Simulation summary

reaction MoCl5(g) + 11/2 SiHCl3(g) + H2(g) → MoSi2(s) + 7/2 SiCl4(g) + 15/2 HCl(g); CCSD(T) with measured sublimation enthalpies and rev-vdW-DF2's formation energy of the solid; enthalpy change of the reaction at 298 K -0.82 eV
reaction TiCpCl3(g) + 1/2 H2(g) + 7/2 SiH4(g) → TiSi2(s) + 3/2 SiCl2(g) + 5 CH4(g); ωB97M(2) with measured sublimation enthalpies and rev-vdW-DF2's formation energy of the solid (remark: the same calculation in ωB97M-V missed its lab check); enthalpy change of the reaction at 298 K -3.13 eV
reaction Ru(tmm)(CO)3(g) + 11 H2O(g) → Ru(s) + 7 CO2(g) + 14 H2(g), tmm: trimethylenemethane; ωB97M-V with measured sublimation enthalpies (remark: this method missed its lab check); enthalpy change of the reaction at 298 K 2.86 eV
reaction Cu(P(CH3)3)Cp(g) + Al(CH3)3(g) → Cu(s) + Al(CH3)2Cp(g) + P(CH3)3(g) + 1/2 C2H4(g) + 1/2 H2(g); CCSD(T) with measured sublimation enthalpies; enthalpy change of the reaction at 298 K 0.48 eV
reaction 2 Ni(iPr-amd)2(g) + 6 Al(CH3)2Cl(g) → Ni2Al3(s) + 3 Al(CH3)Cl2(g) + 2 HiPr-amd(g) + 2 CH3CHCH2(g) + 2 CH3CCH(g) + 2 CH3CN(g) + 7/2 C2H2(g) + 2 HCN(g) + 12 H2(g), HiPr-amd: N,N'-diisopropylacetamidine, iPr-amd: N,N'-diisopropylacetamidinate; ωB97M(2) with measured sublimation enthalpies and rev-vdW-DF2's formation energy of the solid (remark: the same calculation in ωB97M-V missed its lab check); enthalpy change of the reaction at 298 K 16.82 eV
reaction Mo((CH3)3CN)2Cl2(g) + 1/2 Si2H6(g) → Mo(s) + 2 CH3C(CH2)CH3(g) + SiCl2(g) + 5/2 H2(g) + N2(g); ωB97M(2) with measured sublimation enthalpies (remark: the same calculation in ωB97M-V missed its lab check); enthalpy change of the reaction at 298 K 1.64 eV
the reaction WO2Cl2(g) + 1/2 CH3OH(g) → W(s) + 1/2 CO(g) + O2(g) + 2 HCl(g); ωB97M-V with measured sublimation enthalpies (remark: this method missed its lab check); enthalpy change of the reaction at 298 K 5.23 eV
reaction Pt(CH3)2(CO)2(g) + chd(g) → Pt(s) + C6H6(g) + 2 CO(g) + 2 CH4(g), chd: 1,3-cyclohexadiene; ωB97M(2) with measured sublimation enthalpies (remark: the same calculation in ωB97M-V missed its lab check); enthalpy change of the reaction at 298 K -1.57 eV